Simulation summary

We ran rVV10 on plutonium tribromide (Cmcm) and found that its average volume per atom is 30.0 A^3/atom. When a neutral H interstitial in Zr2TiC3 (I4/mmm) (30-atom cell, from the pure elements) is calculated with SCAN+rVV10 (remark: doubtful: it includes the strain energy of another functional's geometry), the formation energy E$_f$ is 0.45 eV. We ran DFT (PBEsol) on the (100) face of Ga$_4$Sr$_3$ (Immm) (6.4 Å thick film) and found that its electronic DOS in a window of about ±0.2 eV centered on the Fermi energy is 0.816 states/eV per atom. We ran DFT (r2SCAN) on Au$_6$Ba$_2$In$_3$Tl$_3$ (Pm) and found that its average volume per atom is 25.4 A^3/atom. When the (11-20) face of GaNaSi (P6$_3$/mmc) (8.2 Å thick film) is calculated with DFT (PBEsol), the calculated band-gap energy is 0.43 eV. When Ca$_\text{i}^{×}$ in portlandite (CaH$_2$O$_2$) (relative to the pure elements, supercell of 70 atoms) is calculated with hybrid DFT (HSE06) (remark: doubtful: it includes the strain energy of another functional's geometry), the formation energy E$_f$ is 3.34 eV. We ran DFT (PBEsol) on BeCd$_3$SeTe$_3$ (R3m) (remark: doubtful) and found that its average ε$_∞$ is 8.446 and its orientationally averaged refractive index in the long-wavelength limit is 2.906. When In$_\text{Sn}$ (7-fold site) in Pt$_3$Sn$_2$ (Cmcm) (1 in every 12 substituted) is calculated with DFT (PBEsol), the electronic DOS in a window of about ±0.4 eV centered on the Fermi energy is 0.394 states/eV per atom.